Computed values

SrAg₂GeS₄ (I4̄2m, #121), temperature: 300, bands: hse06, doping: 19 / Boltzmann transport at a constant relaxation time (r²SCAN's bands fitted to HSE06's, with spin-orbit coupling) / thermopower at room temperature for 10¹⁹ cm⁻³ hole doping within the constant scattering time approximation 214 μV/K / hole conductivity effective mass at room temperature and a carrier concentration of 10¹⁹ cm⁻³ 0.47 m_0 / hole Fermi-surface complexity factor (carrier density 10¹⁹ cm⁻³, T = 300 K) 1.1 / maximum p-type power factor at room temperature (τ = 10 fs) 3.1 μW/(cm K²) / maximum p-type power factor along the best axis at room temperature (τ = 10 fs) 4.0 μW/(cm K²) / best-to-worst-axis S²σ ratio at room temperature, at the hole concentration that maximizes the best-axis S²σ 2.7
Cu₂MgGeTe₄ (I4̄2m, #121), temperature: 300, bands: hse06, doping: 19 / Boltzmann transport at a constant relaxation time (r²SCAN's bands fitted to HSE06's, with spin-orbit coupling) / thermopower at room temperature for 10¹⁹ cm⁻³ hole doping within the constant scattering time approximation 251 μV/K / hole conductivity effective mass at room temperature and a carrier concentration of 10¹⁹ cm⁻³ 0.47 m_0 / hole Fermi-surface complexity factor (carrier density 10¹⁹ cm⁻³, T = 300 K) 1.8 / maximum p-type power factor at room temperature (τ = 10 fs) 5.1 μW/(cm K²) / maximum p-type power factor along the best axis at room temperature (τ = 10 fs) 5.4 μW/(cm K²) / best-to-worst-axis S²σ ratio at room temperature, at the hole concentration that maximizes the best-axis S²σ 1.1